DFT results

DFT (PBEsol) run on V10Co (space group C2/m) (remark: without LO-TO splitting) finished: top zone-centre optical mode = 302 cm⁻¹
MACE-MPA-0 (machine-learned potential) run on Hf6AuAs2 (space group P-62m) (remark: without LO-TO splitting) finished: top zone-centre optical mode = 179 cm⁻¹